Within LDA, Sn2Pb2SSe2Te (space group Pmmm) is found to have a highest zone-centre vibration of the computed cell of 189.3 cm⁻¹.
Si2Ge3C3 (space group R3m) was studied in optB88-vdW, where its highest zone-centre vibration of the computed cell equals 647.4 cm⁻¹ and its energy of mixing from Si5C3 and Ge5C3 in the P-43m structure equals 45.76 meV/atom.
orthorhombic AlInN4Sc2 (space group #25) was studied in PET-OMAD-S (machine-learned potential), where its highest zone-centre vibration of the computed cell equals 658.1 cm⁻¹.
A 2D sheet of germanium monosulfide was studied in LDA, where its highest zone-centre vibration of the computed cell equals 339.1 cm⁻¹.
defect chalcopyrite zinc gallium selenide was studied in PBE, where its highest zone-centre vibration of the computed cell equals 240.6 cm⁻¹.
Within PBEsol, Cd3ZnS4 (space group P-43m) is found to have a highest zone-centre vibration of the computed cell of 298.1 cm⁻¹.
Within PBE, monoclinic aluminum arsenide (space group #12) is found to have a highest zone-centre vibration of the computed cell of 389.4 cm⁻¹.
Within AM05, MgO (space group Fm-3m) is found to have a highest zone-centre vibration of the computed cell of 527.9 cm⁻¹.